crystal  symmetry  method  mixing energy relative to SiN and GeN in the Pnnm structure [meV atom⁻¹]
Si3GeN4  Pm  RPA@r²SCAN  2.843